Computed values

We ran HISS + transition-state theory with r2SCAN prefactors on an O vacancy holding two H in amorphous In-Ga oxide (In:Ga = 1:5) (mean over sites) (remark: a learned potential made the glass; not checked against measurements) and found that its log₁₀ Γ (Γ in s⁻¹), minimum-barrier H hop between metal sites, charge 0, T = 100 °C is -1.6, its log₁₀ Γ (Γ in s⁻¹), minimum-barrier H hop between metal sites, charge 0, T = 250 °C is 2.6 and its log₁₀ Γ (Γ in s⁻¹), minimum-barrier H hop between metal sites, charge 0, T = 400 °C is 4.9.

We ran HSE06 (relaxed in HSE06) + transition-state theory with r2SCAN prefactors on V_OH defect (one H inside an O vacancy) in a-In-Ga-Zn-O with In:Ga:Zn = 4:2:3 (mean over sites) (remark: a learned potential made the glass; not checked against measurements; in r2SCAN it would probably ionise first at some sites) and found that its order of magnitude (log10) of the per-second rate of the lowest-barrier hop from H on metal to hydroxyl at 100 °C, charge +1 is -1.5, its order of magnitude (log10) of the per-second rate of the lowest-barrier hop from H on metal to hydroxyl at 250 °C, charge +1 is 2.7 and its order of magnitude (log10) of the per-second rate of the lowest-barrier hop from H on metal to hydroxyl at 400 °C, charge +1 is 5.1.

When an O vacancy binding two H atoms in a-InGaZnO4 (mean over sites) is calculated with DD-PBE0 + transition-state theory with r2SCAN prefactors (remark: a learned potential made the glass; not checked against measurements), the log10 of the rate per second for two H on metal sites converting to one H on metal and a hydroxyl, lowest-barrier path, charge 0, at 100 °C is -3.9, the log10 of the rate per second for two H on metal sites converting to one H on metal and a hydroxyl, lowest-barrier path, charge 0, at 250 °C is 1.0 and the log10 of the rate per second for two H on metal sites converting to one H on metal and a hydroxyl, lowest-barrier path, charge 0, at 400 °C is 3.9.

We ran DD-PBE0 + transition-state theory with r2SCAN prefactors on V_OH defect (one H inside an O vacancy) in a-In-Ga-Zn-O with In:Ga:Zn = 4:1:1 (mean over sites) (remark: a learned potential made the glass; not checked against measurements; in r2SCAN it would probably ionise first at some sites) and found that its log₁₀ Γ (Γ in s⁻¹), minimum-barrier H hop between metal sites, charge +1, T = 100 °C is -8.1, its log₁₀ Γ (Γ in s⁻¹), minimum-barrier H hop between metal sites, charge +1, T = 250 °C is -1.9 and its log₁₀ Γ (Γ in s⁻¹), minimum-barrier H hop between metal sites, charge +1, T = 400 °C is 1.5.